Computed values

Within PBEsol, a (100) film of CuAsSe2 (approximately 8 Å thick, indexed in the unit cell of the ordered structure) is found to have an ionisation energy of 4.88 eV. A neutral O vacancy (site 2 of 4) in Sr3HfNb2O9 (space group P4/mmm) (30-atom cell) was studied in r2SCAN+rVV10, where its density of states within about 0.4 eV of the Fermi energy equals 0.191 states/eV per atom. A substitutional oxygen impurity at the carbon site (O_C) (4-fold site) in Zr2Al2Si2C5 (space group R-3m, #166) (substitution level 1/15) was studied in r2SCAN+D3(BJ), where its substitutional energy equals -2.59 eV. The (1 0 0) surface of melilite-type Be2Y2SiO7 (10.9 Å thin film) was studied in HISS, where its ionisation energy equals 7.44 eV. The (0 0 1) surface of IrPTe (space group P21/c, #14) (12.1 Å thin film) was studied in vdW-DF-C09 (remark: doubtful: it includes the strain energy of another functional's geometry), where its surface energy per unit area equals 1.40 J/m^2. The (1 0 0) surface of ordered Sr0.5Ca0.5TiO3 (space group I-42m, #121) (8.1 Å thin film) was studied in PBEsol, where its EA equals 3.72 eV. The (11-20) surface of Rb4PtAs2 (space group R-3m, #166) (11.6 Å thin film) was studied in MS-B86bl, where its density of states within about 0.2 eV of the Fermi energy equals 1.035 states/eV per atom. Ir substituting for Co (site 2 of 2) in Co4NiSi10 (space group I4/mmm) (25% Ir) was studied in HSE06, where its density of states within about 0.4 eV of the Fermi energy equals 0.210 states/eV per atom.